wurtzite AlN [P63mc], As on N's site, charge +1, spin 1/2, about C3v symmetry, nucleus: Al with 3 N at 1.85 to 1.86 Å and 1 As at 2.47 Å, 2.47 Å from the atom with the most spin by r2SCAN on HSE06 geometries (remark: the isotropic part lacks core polarization) => isotropic component of the aluminum-27 hyperfine interaction -27.7 MHz, ²⁷Al anisotropic hyperfine constant b (A∥ = a + 2b) 8.11 MHz
corundum (aluminum oxide), Fe_{Al} center, charge 0, spin 5/2, about C3 symmetry, nucleus: Al with 6 O at 1.85 to 1.98 Å, 3.47 Å from the atom with the most spin, mean of 3 alike by DFT-HSE06 (remark: the isotropic part lacks core polarization) => isotropic component of the aluminum-27 hyperfine interaction 0.99 MHz, ²⁷Al anisotropic hyperfine constant b (A∥ = a + 2b) 0.58 MHz